Cu₃TaTi₄ (space group P4/mmm) by BLYP (remark: doubtful: it includes the strain energy of another functional's geometry) -> formation energy -0.03 eV atom⁻¹
Ga₅P₃AsSb (space group R3m), on the lattice of In5P3AsSb by r²SCAN -> average distance from each atom to its closest neighbor 2.574 Å, mean bond length between the Ga site and its 4 nearest neighbours 2.634 Å
PbMg₂GeAs₄ (space group I-4) by r2SCAN+D3(BJ) -> computed band-gap energy 0.73 eV
Zn₂PtBaGe (space group I4mm) by r2SCAN+SOC -> V/N 21.1 A^3/atom
FePtMnNi5 (space group P4/mmm) by PBEsol -> V/N 11.4 A^3/atom
CS₁₄ (space group R-3m), at 3 GPa by BEEF-vdW (remark: without LO-TO splitting) -> highest-frequency Γ mode without LO–TO splitting 1521 1/cm
KHI₂ (space group I4/mcm) by rSCAN -> V/N 35.0 A^3/atom
AlGaAsSb (space group P3m1), -3.6% biaxial strain in the (0001) plane, other dimensions held by r2SCAN+D4 -> computed band-gap energy 0.51 eV
Be₂SrPAs (space group I4mm) by r²SCAN (remark: without LO-TO splitting) -> highest-frequency Γ mode without LO–TO splitting 558 1/cm
Mo₂CaO₅ (space group P2₁/m), -1.5% biaxial strain in the (100) plane by PBEsol+DMFT -> largest screened d-shell local moment in the paramagnetic phase 0.117 μ_B, instantaneous d-shell moment (maximum over sites) 1.603 μ_B, quasiparticle mass enhancement 1.094
AlGa₅P₄As₂ (space group P3m1), +1% uniaxial strain along [11-20] by GFN1-xTB (tight binding) -> V/N 24.0 A^3/atom
Ga₂Ru₃Sr (space group P6/mmm) by r²SCAN (remark: doubtful) -> Hill shear modulus 65.18 GPa, Hill-averaged Young's modulus 168.5 GPa, second-order elastic constant C11 212.7 GPa, second-order elastic constant C12 87.50 GPa, second-order elastic constant C13 95.18 GPa, second-order elastic constant C33 242.1 GPa
Si7Ge9 (space group P3m1), +2.4% uniaxial strain along [0001], other dimensions held by Tersoff (force field) (remark: without LO-TO splitting) -> highest-frequency Γ mode without LO–TO splitting 489 1/cm
Ni₃N (space group P6₃22) by HSE12 -> computed band-gap energy 0.00 eV
ZnMg₇O₈ (space group R-3m) by PBEsol (remark: without LO-TO splitting) -> highest-frequency Γ mode without LO–TO splitting 685 1/cm
Ti₃Sb (space group Pm-3m) by PBEsol -> formation energy -0.40 eV atom⁻¹